DFT results

According to r2SCAN, a TlMnCl₃(001) slab (space group Pnma, orthorhombic) (slab thickness = 21.7 Å) has a surface energy of 0.15 J/m2.